First-principles data

## vanadium-on-hafnium defect in a suspended monolayer of 1T-HfS₂
DFT-HSE06 results
remark: such sites, shapes and spins missed their lab check
nearest-neighbor V–S distance in charge state -2: 2.56 angstrom
net Bader charge of V in the -2 charge state: 1.35 e

## gas-phase dissociation Zr(OMe)⁻ → Zr⁻ + OCH3
ωB97M-V//ωB97X-D3(BJ) results
remark: not checked against measurements; an atom's spin-orbit lowering may be too small
dissociation energy at 0 K: 4.77 eV

## AsHI + H⁺ + 2e⁻ channel in the electron ionization of gas-phase AsH₂I
PBE0-D3(BJ)//ωB97X-D3(BJ) results
remark: not checked against measurements
thermodynamic threshold (T = 0 K): 16.46 eV

## A-lanthanum oxide, point defect Al_{La}, charge +1, spin 1/2, about Cs symmetry, nucleus: La with 7 O at 2.34 to 2.80 Å, 2.8 Å from the atom with the most spin, mean of 2 alike
DFT-HSE06 results
remark: the isotropic part lacks core polarization
¹³⁹La isotropic hyperfine coupling constant: -10.7 MHz
anisotropic ¹³⁹La hyperfine coupling constant b (A∥ = a + 2b): -1.01 MHz

## the gas-phase dissociative ionization e⁻ + Hacac → CH3C(O)CHC(CH2)OH + H⁺ + 2 e⁻, parent molecule: acetylacetone (enol)
PBE0-D3(BJ)//ωB97X-D3(BJ) results
thermodynamic threshold (T = 0 K): 17.38 eV

## CH₃OH* + F* → CH₃O* + HF* on Mo(110) predosed to 10.7 F per nm², lateral cell area: 1.12 nm²
harmonic transition-state theory on optB88-vdW//rev-vdW-DF2 results
remark: the same calculation in rev-vdW-DF2 missed its lab check on clean surfaces' barriers; the layer rearranges into a lower form than its reference; the layer rearranges into a higher form than its reference, and a lower one may exist; the layer has a lower arrangement that the search missed
log10 k_fwd (s⁻¹ per site, unit coverages) at 200 °C: 10.4
log10 k_fwd (s⁻¹ per site, unit coverages) at 300 °C: 10.9
log10 k_fwd (s⁻¹ per site, unit coverages) at 400 °C: 11.3

## H-terminated Si(001)-(2×1), reaction AsH3(g) + H* → AsH2* + H2(g) (exchange with a surface group; the two bonds swap partners) at a surface Ge atom next to Si, lateral cell area of 2.36 nm²
rev-vdW-DF2//r2SCAN+rVV10 results
remark: not checked against measurements
activation energy from the adsorbed state: 1.66 eV
transition state energy with respect to the isolated reactants: 1.48 eV
reverse reaction barrier relative to the adsorbed product state: 2.06 eV
ΔE‡_overall, largest rise from any state to a subsequent one, desorption step included: 1.66 eV

## N dangling bond (backed by two Si) with added H near the interface of SiO2 on Si3N4, 3.7 Å from interface 2 on the amorphous Si₃N₄ side
DFT-r2SCAN results
remark: one site in one model; a lower structure may be missing; not checked against measurements
binding energy of H relative to a free H atom (positive if bound), charge state 0 before and after binding: 4.95 eV
H binding energy with E_F at the valence band edge of a-Si₃N₄ (free-atom reference, positive = bound): 4.95 eV
H binding energy with E_F at midgap of a-Si₃N₄ (free-atom reference, positive = bound): 3.73 eV
binding energy of H relative to a free H atom (positive if bound), Fermi level at the CBM of amorphous Si₃N₄: 1.96 eV

## wurtzite AlN doped with 33.3% Gd on the cation sites, (0001) epitaxial film, +3% biaxial strain, alloy modeled by one Al₃₂Gd₁₆N₄₈ SQS
DFT (LDA) results
remark: not checked against measurements
c-axis longitudinal acoustic velocity with piezoelectric stiffening: 6.75 km s⁻¹

## an isolated pair of neutral Be and Pd atoms, lowest electronic state found, relative to the separate atoms
scalar-relativistic r2SCAN results
remark: not checked against measurements
interatomic potential energy U(r) at r = 1.5 Å: -0.875 eV
interatomic potential energy U(r) at r = 1.6 Å: -1.921 eV

## non-crystalline InGaZnO₄, O atom (bonded to 2 In and 1 Ga; 3.27 Å from the defect) at an O vacancy (charge 0; the missing O was bonded to 1 In, 1 Ga and 2 Zn; nearest metals Ga at 1.5 Å, Zn at 1.7 Å, In at 2.3 Å, Zn at 2.6 Å and Zn at 3.3 Å)
DFT-r2SCAN results
remark: such values missed their lab check; a learned potential made the glass
¹⁷O NMR quadrupolar coupling parameter C_Q: 4.59 MHz
EFG asymmetry parameter η: 0.20

## 2nd intermediate of Sn-O scission in SnO₂ wet etching (etchant HF, water solvent, cluster model Sn(OH)₃-OSn(OH)₃), no further explicit waters, etchant at 1 mol/L, a path on which the metal first binds the new group; at this point: with the bond whole and a new group other than water on the metal
B3LYP-D4/C-PCM results
distance between the central Sn and the leaving O: 2.199 angstrom
new Sn–F bond length: 2.006 angstrom
∠(new bond, bond to LG): 179 deg

## hydroxylated β-Ga2O3(010), with 5.8 terminal OH and 5.8 bridging OH per nm², after replacing 0.7 OH per nm² by Cl, reaction OH(surface) + 1/2 Cl2(g) → Cl(surface) + 1/2 O2(g) + 1/2 H2(g), 1.37 nm² cell
RPBE//r2SCAN+rVV10 results
remark: not checked against measurements
average ΔE of reaction over the coverage range from zero to the present coverage: 0.91 eV

## cymene adsorbed on Ru(10-15), cymene: p-cymene
r2SCAN+rVV10//rev-vdW-DF2 results
remark: the same calculation in rev-vdW-DF2 missed its lab check on binding energies
adsorption free energy in the harmonic approximation at 200 °C and 10 Pa: -1.95 eV
adsorption free energy in the harmonic approximation at 300 °C and 10 Pa: -1.63 eV
adsorption free energy in the harmonic approximation at 400 °C and 10 Pa: -1.32 eV

## wurtzite GaN doped with 50% Sc on the cation sites, (0001) film, +3% biaxial strain, Ga₂₄Sc₂₄N₄₈ SQS cell, homogeneous polarization switching via the h-BN-like structure
DFT (LDA) results
remark: the same calculation in r2SCAN+rVV10 missed its lab check; real films switch at far lower fields
intrinsic coercive field for forward switching, from the steepest slope of the energy path: 6.4 MV/cm
backward-switching intrinsic E_c, from the steepest gradient of the energy–polarization path: 6.2 MV/cm

## amorphous In-Zn oxide (In:Zn = 1:5), O atom (bonded to 2 In and 2 Zn; 2.83 Å from the defect) at an O vacancy holding two H (charge +2; as one H on metal and a hydroxyl; the missing O was bonded to 3 In; nearest metals In at 2.1 Å, In at 2.2 Å, In at 2.9 Å, Zn at 3.5 Å and In at 3.6 Å)
DFT-r2SCAN results
remark: not checked against measurements; a learned potential made the glass; without the cell's charged background, about 0.2 eV higher per unit of positive charge; with the core hole its sign may differ
ΔE_B(O 1s, initial state) with respect to the pristine-film O average: 0.33 eV
initial-state chemical shift of the O 1s XPS binding energy from the same atom's defect-free value: 0.24 eV